Simulation summary

Calculations on Ag2B2SeTe3 (C2) (-1.5% biaxial strain in the (001) plane) with GGA-PBEsol (remark: without LO-TO splitting) yield a highest-frequency Γ mode without LO–TO splitting of 569 cm⁻¹.